Calculations on TiW₂Co in No. 44 with PBEsol yield a calculated band gap of 0.00 eV.
Calculations on Sr3LaFe4C4 in I4mm with PBEsol yield a volume of 17.3 Å³ per atom.
With PBEsol, we obtain for Be₄TeSe₃ in No. 38 a highest zone-centre vibration of the computed cell of 567.7 cm⁻¹ and an energy of mixing from BeSe and BeTe in the P42/mnm structure of 27.07 meV/atom.
Calculations on LiI in P-3m1 (-0.5% uniaxial strain along [1-100]) with HSE06+D3 yield a calculated smallest direct gap of 5.225 eV, an energy relative to the unstrained cell of 0.044 meV/atom and a uniaxial stress, positive in tension of -0.062 GPa. As measured, unstrained LiI (rock salt, Fm-3m) has a band gap of 6.1 eV (mostly low-temperature values).
Calculations on AlB2-type HfB2 in P6/mmm (+2% uniaxial strain along [1-100], other dimensions held) with rSCAN yield a density of states within about 0.2 eV of the Fermi level of 0.094 states/eV per atom, an energy relative to the unstrained cell of 7.309 meV/atom and a uniaxial stress, positive in tension of 11.67 GPa.
Calculations on Ti₂Ta₃WC₃ in No. 156 with rev-vdW-DF2 yield a calculated band gap of 0.00 eV.
With SevenNet-0 (machine-learned potential), we obtain for Sc₅SbAs₄ in No. 71 a lowest optical phonon at the zone centre (negative if imaginary) of 34.95 cm⁻¹.
With LDA+SOC, we obtain for Ta3Nb2Rh in P4/mmm a calculated band gap of 0.00 eV.